tetragonal CaAg$_{2}$GeSe$_{4}$ (space group P$\bar{4}$2m) by r²SCAN → magnetization M 0.0 μB/atom